Computed values

According to DD-RSH-CAM, a Ba substitutional in diamond cubic silicon [Fd$\bar{3}$m, no. 227] (remark: not converged with the cell's size; a charge may not be stable) has a transition level ε(-1/-2) measured from the VBM of 1.08 eV and a transition level ε(-1/-2) measured down from the CBM of 0.01 eV. According to r2SCAN with HSE06 band edges, an interstitial Cr atom in monoclinic zirconia (remark: a lower state may be missing; less sure for a partly filled d or f shell; an unsure finite-size correction; the host's gap may be too narrow) has a transition level ε(+4/+3) measured from the VBM of 1.12 eV, a transition level ε(+4/+3) measured down from the CBM of 4.09 eV, a transition level ε(+3/+2) measured from the VBM of 2.38 eV and a transition level ε(+3/+2) measured down from the CBM of 2.83 eV. According to DD-r2SCAN, an Al-on-Hf substitution adjacent to an interstitial H atom in baddeleyite-type hafnium oxide (total magnetic moment 1 μB for q = +1 and 0 μB for q = 0) (remark: the same atoms are lower as another defect; the host itself traps this carrier about as well) has a transition level ε(+1/0) measured from the VBM of 0.96 eV and a transition level ε(+1/0) measured down from the CBM of 5.62 eV. At the HISS level, a N antisite on the Si site in beta-silicon nitride (spin state with total moment 1 μB for defect charge 0 and 0 μB for defect charge -1, metastable form of the defect at charge 0) (remark: this method missed its lab check) shows a transition level ε(0/-1) measured from the VBM of 2.24 eV and a transition level ε(0/-1) measured down from the CBM of 4.38 eV. According to r2SCAN with HSE06 band edges, a Pt-on-Ti substitution in anatase (titanium dioxide) (remark: not converged with the cell's size; spin-orbit coupling matters here, and is left out; less sure for a partly filled d or f shell; the carriers may be the host's own; a charge may not be stable; the host's gap is unsure) has a transition level ε(+4/+3) measured from the VBM of 0.38 eV and a transition level ε(+4/+3) measured down from the CBM of 3.25 eV. According to r²SCAN, Ru on Si's site in 3C-SiC [F-43m] (in its lowest form at each charge) (remark: not checked against measurements) has a transition level ε(+1/0) measured from the VBM of 0.54 eV, a pressure coefficient of ε(+1/0) − E$_{V}$ of 5 meV/GPa and a d[E$_{C}$ − ε(+1/0)]/dP of -7 meV/GPa. According to HISS, K on Ga's site in wurtzite GaN [P63mc] (net spin 0 μB at charge +2 and 1 μB at charge +1) (remark: the spin is unsure; may be a broken-symmetry spin state; this method missed its lab check) has a transition level ε(+2/+1) measured from the VBM of 0.72 eV and a transition level ε(+2/+1) measured down from the CBM of 3.34 eV. At the G0W0 from r2SCAN + r2SCAN relaxation energies level, Pt on Si's site in Si2ON2 [Cmc21] (remark: spin-orbit coupling matters here, and is left out; less sure for a partly filled d or f shell; the host's gap may be too narrow; not converged with the cell's size; not checked against measurements) shows a transition level ε(+1/0) measured from the VBM of 1.80 eV, a transition level ε(0/-1) measured from the VBM of 2.88 eV and a transition level ε(-1/-2) measured from the VBM of 4.58 eV. According to HSE, a single N-for-O substitution in an amorphous oxide with cation composition In:Ga:Zn = 4:1:1 (O site, original bond lengths Ga–O 2.00 Å, Zn–O 2.07 Å, In–O 2.27 and 2.30 Å) (remark: a learned potential made the glass; not checked against measurements, and a related check on crystals missed; one site in one model) has a transition level ε(+1/-1) measured from the VBM of 2.15 eV. According to HSE06 + a hydrogenic model with r2SCAN's band mass, a P-on-Te substitution in rhombohedral antimony telluride [R$\bar{3}$m, no. 166] (at the 6c position, 3 × Sb at ⟨d⟩ = 3.00 Å) (remark: an unsure finite-size correction; spin-orbit coupling matters here, and is left out; this method missed its lab check) has a transition level ε(0/-1) measured from the VBM of 0.00 eV and a transition level ε(0/-1) measured down from the CBM of 0.43 eV. At the DD-RSH-CAM level, an interstitial Cl atom in tetragonal barium titanate (remark: the perfect host is probably unstable at 0 K; a lower state may be missing; the guest may have taken a host atom's site; this method missed its lab check) shows a transition level ε(+1/-1) measured from the VBM of 3.04 eV and a transition level ε(+1/-1) measured down from the CBM of 1.31 eV. According to HSE, intralayer C interstitial in free-standing monolayer 1T-SnS$_{2}$ (remark: depends on the cell's size; the same atoms are lower as another defect; a charge is only barely stable; such values missed their lab check) has a transition level ε(0/-1) measured from the VBM of 2.49 eV, a transition level ε(0/-1) measured down from the CBM of 0.04 eV and an ε(0/-1) vs. vacuum of -4.96 eV.